Simulation summary

| formula | space group | theory | formation energy [eV atom⁻¹] |
|---|---|---|---|
| Hf2TiSnZn2N2 | Amm2 | PET-OMAD-S (machine-learned potential) | -0.53 |